Calculated properties

PBE0 run on rhombohedral AsBrCd2 (space group R3m, No. 160), on the lattice of Cd2AsI finished: computed minimum direct band gap = 0.204 eV